DFT results

According to SevenNet-l3i5 (machine-learned potential), AlNO₄ in No. 154 has a bulk modulus B0 of 72 GPa. According to r²SCAN, a two-dimensional (2D) nanosheet of ordered InTe₀.₅Se₀.₅ has a theoretical electronic band gap of 1.71 eV. According to DFT-LDA, In₆Te₂Se₃S in No. 8 (remark: doubtful: the gap is so narrow that the bands may be inverted) has a reciprocal of the direction-averaged inverse hole effective mass of 0.119 m₀. At the GGA-PBEsol level, GeSi₂O₆ in No. 5 shows a theoretical electronic band gap of 4.51 eV. At the GGA-PBEsol level, a two-dimensional (2D) nanosheet of ordered GaSe₀.₂₅S₀.₇₅ (+0.8% uniaxial strain in its plane, at right angles to a shortest lattice vector) (remark: doubtful) shows a reciprocal of the direction-averaged inverse hole effective mass of 2.762 m₀. At the GGA-PBE level, AlN in No. 225 shows a ν_VRH of 0.168, a polycrystalline longitudinal sound velocity of 11.55 km s⁻¹, a transverse elastic wave velocity in the polycrystal of 7.298 km s⁻¹ and a θD from elastic constants of 1175 K. In the lab, AlN (P63mc) shows a Poisson's ratio of 0.26, a longitudinal speed of sound of 10400 m/s (single crystal, thickness extensional mode), a transverse speed of sound of 6.27 km/s (ceramic, density 3.23 g/cm3) and a Debye temperature of 1000 K (calorimetric, Debye fit to Cp over wide temperature range). According to optB88-vdW, LiH₂N in No. 138 (remark: doubtful) has a reciprocal of the direction-averaged inverse hole effective mass of 1.579 m₀. According to revPBE, Ga3B2P3Sb2 in R3m (at 4 GPa) has an average volume per atom of 19.7 A^3/atom. According to GGA-PBEsol, BaSi in No. 63 (-3% biaxial strain in the (001) plane) has a distance from barium to the furthest atom in its first coordination sphere of 4.146 Å and an out-of-plane strain ε⊥ for the (001) orientation of 1.402 %. According to PBE+D2, a sheet of CdI2 (remark: doubtful: it includes the strain energy of another functional's geometry) has a formation enthalpy of -0.74 eV/atom. According to MACE-MPA-0 (machine-learned potential), PtPd₂Ni₃Si₃ in No. 6 has a wavenumber of the lowest-lying optical phonon at the Brillouin zone centre (negative if imaginary) of 68.17 1/cm. At the GGA-PBE level, LaScAl₂O₆ in No. 123 (on the lattice of LaYAl2O6) shows a me* of 0.84 m₀.